First-principles data

crystal  space group  measured  theory  bulk modulus [GPa]
cubic TiAl3  -  TiAl3 (tI8, I4/mmm): bulk modulus 105.6 GPa (polycrystal, average of single-crystal constants)  PBEsol  112
pyrite-type PtBi2  Pa-3, No. 205  -  r2SCAN+rVV10  98
LiTi5Sb3  P63/mcm, No. 193  -  r2SCAN+rVV10  104
Cr2AlC MAX phase  P63/mmc  bulk modulus 166 GPa (anvil cell compression)  PBEsol  203
Li2MgSnS4  Pmn21  -  r2SCAN+rVV10  42
Pr3Re2O9  P-1, No. 2  -  r2SCAN  151
SrRh6As4  P-6m2  -  r2SCAN  179
CaVO2  R-3m, No. 166  -  r2SCAN  151
CdInCrS4  Imma, No. 74  -  r2SCAN+rVV10  82
Al15Ge16VO48  P312, No. 149  -  r2SCAN  145
ThFe5Al7  Imm2, No. 44  -  r2SCAN  120
ZnNi3B4O10  P1, No. 1  -  r2SCAN+U  147
Sc3AsTe2  C2/m, No. 12  -  r2SCAN+rVV10  75
cubic perovskite CsCaBr3  Pm-3m, No. 221  -  r2SCAN+rVV10  24
Sc4As3Te  Cmmm, No. 65  -  r2SCAN  86
Sc5Bi4Se  R-3m, No. 166  -  r2SCAN+rVV10  69
LaYBi  I4/mmm  -  r2SCAN  52
NbSiO4  Pmmn, No. 59  -  r2SCAN  132
Hf14ZrMoO32  P1, No. 1  -  r2SCAN  211
ScRh18Zn10B8  P4/mbm, No. 127  -  r2SCAN  209
TmFe2Al  Pmma  -  r2SCAN  96
BiZn15V16O48  P1  -  r2SCAN+U  146
SrMg2Ag4  I4/mmm, No. 139  -  r2SCAN+rVV10  61
La5Ni6In11  Cmmm  -  r2SCAN  80